Simulation summary

Au$_2$GaMn in No. 225 was studied in PBEsol+DMFT, where its calculated band gap equals 0.0 eV.
C$_6$HfSi$_5$ in No. 146 was studied in PET-OMAD-S (machine-learned potential), where its shear modulus (Hill average) equals 122.0 GPa, its Young's modulus (Hill average) equals 302.7 GPa, its elastic constant C11 equals 371.8 GPa, its elastic constant C12 equals 147.7 GPa, its elastic constant C13 equals 92.89 GPa and its elastic constant C33 equals 346.1 GPa.
HfO$_6$Pb$_2$Zr in No. 146 was studied in optB88-vdW, where its electron effective mass equals 0.94 electron masses.
Within PET-OMat-S (machine-learned potential), Al$_2$As$_3$Ga in No. 31 is found to have a volume of 24 Å³ per atom.